Calculated properties

compound & symmetry & case & theory & ionization energy [eV] \\
\hline
In4AlP4Sb & Cm & (11-20) surface, 6.3 Å film & DFT (r2SCAN) & 5.25 \\
Cu2HgSiS3Se & Cm & (010) face, 7.8 Å thick film & MS0 & 5.74 \\
MgHg3SeTe3 & R3m & (11-20) surface, 11.3 Å film & r²SCAN+D4 & 5.37 \\
InGaAl3As5 & Cm & (010) face, 8.1 Å thick film & MS1 & 5.40 \\
Sr2CdSb2 & Cmc2_1 & (100) face, 9.5 Å thick film & TASK & 3.68 \\
MgCdZn3Te5 & - & (010) film, about 9 Å thick (on the ordered crystal's own axes), with Se for the outermost Te & DFT (r2SCAN) & 5.73 \\
NaIO3 & Pnma & (100) face, 9.6 Å thick film & hybrid DFT (HSE06) & 7.88 \\
Ba4SiCl4 & C2/m & (110) face, 13.2 Å thick film & DFT (r2SCAN) & 2.72 \\